Ru2CoAl2 (I4/mmm), (001) face, t_film = 7.0 Å
functional: PET-OMat-S (machine-learned potential)
surface energy σ: 1.25 J/m²

Pt3SeS5, atomically thin sheet
functional: vdW-DF2
remark: doubtful
IP: 6.41 eV